Calculated properties

tetragonal Hf0.5Zr0.5O2:Mg,W (P42/nmc, 6.25% Mg and 6.25% W relative to all cations), stress-free, one quasi-random Hf14Zr14Mg2W2O64 cell by r2SCAN (remark: not checked against measurements; the tetragonal cell is distorted, and is tetragonal only on average) → mean optical permittivity 4.84
SiO2(101) (α-cristobalite, 4.9 single silanols/nm²), band of the bend of OH bonded to Si (the higher in wavenumber of 2 such; one mode per cell) at the reacting site after the step O-H* + SiMe3(OEt) → O-SiMe2(OEt)* + CH4, 1.6 nm² cell by r2SCAN+rVV10 (remark: such values missed their lab check in r2SCAN+rVV10; the product may have lower forms) → harmonic wavenumber 1069 cm-1, harmonic wavenumber with D in place of H 807 cm-1